Calculated properties

| crystal | space group | functional | remark | lattice constant c [Å] |
|---|---|---|---|---|
| Mo4S3Se3Te2 | No. 156 | rev-vdW-DF2 | doubtful | 26.11 |